SnGe2S6 (Fdd2, No. 43) | DFT (PBEsol) | formation energy per atom -0.35 eV/atom
Al5N2P2Sb (R3m, No. 160), uniaxial strain ε = +1.5% along [11-20] | DFT (PBEsol) (remark: without LO-TO splitting) | maximum zone-center phonon frequency (no LO-TO splitting) 698 cm⁻¹
ordered ScAl0.25Ga0.75 (Cm, No. 8), at a pressure of 10 GPa | SG4 | volume per atom 17.3 A^3/atom
In3P2As (I-4m2, No. 119) | DFT (PBEsol) | elastic Debye temperature θ_D 273.0 K
rubidium gallium germanide RbGaGe (P63/mmc, No. 194), in the unit cell of KGaGe | r²SCAN0 | theoretical energy band gap 1.43 eV
open-framework Si (Si24), uniaxial strain ε = -0.8% along [010] | DD-r²SCANH | theoretical energy band gap 1.04 eV; vs measured: unstrained Si (orthorhombic o-Si24 (CAS zeolite type), Cmcm): band gap 1.3 eV (quasidirect, approximate)
PdNiCuSi (I-4m2) | DFT (PBEsol) (remark: doubtful: the cell is unstable against strain in DFT) | elastic constant C11 197.7 GPa | elastic constant C12 231.9 GPa | elastic constant C13 190.7 GPa | elastic constant C33 250.7 GPa | elastic constant C44 75.62 GPa
Ca2Zn3Al (Cm) | DFT (PBEsol) (remark: without LO-TO splitting) | maximum zone-center phonon frequency (no LO-TO splitting) 275 cm⁻¹